Simulation summary

According to r2SCAN on an unrelaxed geometry taken from a crystal, gaseous Sc(C13H28N3)3 (C13H28N3 has SMILES CC(C)N=C([N-]C(C)C)N(C(C)C)C(C)C) (from the solid, SG P21/c, 4 formula units in the primitive cell, packing transferred from the Ce analogue (hypothetical)) has an energy difference E(S = 1) minus E(S = 0) of 267 kJ mol⁻¹.